| Crystal | Symmetry | Case | Method | Remark | Result |
|---|---|---|---|---|---|
| PdTiZr | #129 | - | EAM (force field) | doubtful: it relaxed to a cell whose proportions differ from the given one's by over 8%; without LO-TO splitting | top zone-centre optical mode 237 cm⁻¹ |
| ordered Ta0.5Nb0.5Ru | #123 | - | GGA-PBEsol | - | θ_D from elastic constants 353.2 K |
| Mo2AlC | P63/mmc | on the lattice of Ta2AlC | GGA-PBEsol | - | computed E_gap 0.00 eV |
| Al7P5Sb2 | #160 | - | GGA-PBEsol | - | lowest ω_opt(Γ) (< 0 if imaginary) 35.34 cm⁻¹; lattice thermal conductivity (κ_xx + κ_yy + κ_zz)/3 at 300 K 23.81 W/mK; basal-plane (⊥ c) lattice thermal conductivity at T = 300 K 29.74 W/mK; c-axis lattice thermal conductivity at 300 K 11.94 W/mK; κ_l,avg (300 K, no isotope scattering) 24.02 W/mK |
| GaInB2N4 | #121 | (110) in-plane biaxial strain of -0.8% | GGA-PBEsol | - | elastic strain energy 2.155 meV/atom; mean in-plane stress σ_∥ (positive = tensile) -4.523 GPa |
| Mo3Ti3Ge2Si | #189 | ε_[0001] = -1%, uniaxial | GGA-PBEsol | without LO-TO splitting | top zone-centre optical mode 457 cm⁻¹ |
| I8Br3Cl | #1 | - | HSE06+D3(BJ) | - | electron effective mass 0.67 m_0 |
| RhLi3O4 | #65 | (010) in-plane biaxial strain of +2% | HSE06 | - | first-shell Li bond distance (max.) 2.272 angstrom; strain along the (010) plane normal -1.570 % |
| HfNa2Cs2Se3S | #1 | - | r²SCAN | - | V/N 37.7 Å3/atom |
| MgCuZn2O4 | Pmm2 | - | LDA | - | largest atomic spin magnetic moment 0.557 Bohr magnetons |
| AgAcPH | P4/nmm | +2.4% shear strain between [100] and [001] | r2SCAN+SOC | - | computed E_gap 0.26 eV |
| Mn2As | P4/nmm | +3% uniaxial strain along [100] | PET-OMat-S (machine-learned potential) | without LO-TO splitting | top zone-centre optical mode 303 cm⁻¹ |